HSE06 run on Ca3GaN (Pm-3m), neutral Ga vacancy, 35-atom cell finished: density of states within about 0.4 eV of the Fermi level = 0.479 states/eV per atom
LDA run on CsAuSe2S (C2/c) (remark: doubtful: it includes the strain energy of another functional's geometry) finished: energy of formation = -0.4 eV/atom
LDA run on titanium(IV) telluride (P6_3mc), S substitutional on Te (site 1 of 2), 1 in 16 finished: density of states within about 0.4 eV of the Fermi level = 0.502 states/eV per atom
r²SCAN+SOC run on SrAg2SbAs(100) surface (P4/nmm), 9.2 Å film (remark: doubtful: it includes the strain energy of another functional's geometry) finished: surface energy = 0.6 J/m2
PBEsol run on YZr3N4 (Cmmm), neutral H interstitial defect, 32-atom cell, from the pure elements finished: defect formation energy = 1.1 eV
optB88-vdW run on HfOsAs(10-10) surface (P-62m), 22.5 Å film finished: work function = 4.0 eV
MS1 run on Pd4Ni(001) surface (I4/mmm), 9.3 Å film finished: density of states within about 0.2 eV of the Fermi level = 0.982 states/eV per atom, spin polarisation near the Fermi level = -34.39 %, largest spin moment on one atom = 1.144 μB
r2SCAN run on Ta2RuPt (I4/mmm), Co substitutional on Ru, 1 in 8 finished: substitution energy = 0.8 eV
optB88-vdW run on PdNi3Au3In3 (P3m1), neutral Au vacancy (next to 3 Au, 3 In and 5 Ni), 30-atom cell finished: density of states within about 0.4 eV of the Fermi level = 0.599 states/eV per atom
HSE06 run on TaNb2CrN2(100) surface (P4/nmm), 9.2 Å film (remark: doubtful: it includes the strain energy of another functional's geometry) finished: surface energy = 2.9 J/m2
HISS run on MgZn4S4Te (R3m) finished: calculated band gap = 1.7 eV
r2SCAN run on Hf2SnS5Se, vanadium substitutional on Hf (next to 6 S) in a sheet, 1 in 6 finished: net spin moment of the cell = 1 μB, largest spin moment on one atom = 1.027 μB
PBEsol+DMFT run on FeCuO (P4/nmm), sheet, 2 layers (remark: not the ground state) finished: largest lasting moment of a d shell in the paramagnet = 3.758 μB, largest instantaneous moment of a d shell = 3.804 μB
r2SCAN run on Ag6CdHg2Sn3S6Se6 (P1) finished: volume = 26 Å³/atom
HSE06 run on Nb3Au2 (I4/mmm), Ru substituting for Nb (next to 2 Au and 12 Nb), 1 in 15 finished: substitution energy = 0.0 eV
r²SCAN+D4 run on Ga4Al2N5P (Cm), neutral N vacancy (site 4 of 5), 36-atom cell, from the pure elements finished: defect formation energy = 4.5 eV
r²SCAN+rVV10 run on InGaPAs (Pmm2) finished: calculated smallest direct gap = 0.754 eV
PBEsol run on wurtz-stannite Cu2HgSiS4, In substitutional on Hg, 1 in 4 finished: calculated widest gap near the Fermi level = 0.301 eV, calculated gap between filled and empty levels = 0.000 eV
r2SCAN run on Sn2SbSe4(100) surface (Fdd2), 3.5 Å film finished: density of states within about 0.2 eV of the Fermi level = 0.375 states/eV per atom
HISS run on SnGeSTe (Pm), 2D sheet, 1 layer (remark: doubtful) finished: ionization energy = 5.0 eV
PBEsol run on ZrWSi(001) surface (Pnma), 8.2 Å film finished: work function = 4.2 eV
PBEsol run on CoRuCuAl3 (I4/mmm) finished: volume = 12 Å³/atom
rev-vdW-DF2 run on Ir3RhAl4 (I4/mmm), Ge substitutional on Al, 1 in 16 finished: density of states within about 0.4 eV of the Fermi level = 0.414 states/eV per atom
r²SCAN+SOC run on Mg3Sc4Hf(110) surface (P4/mmm), 9.1 Å film finished: work function = 3.4 eV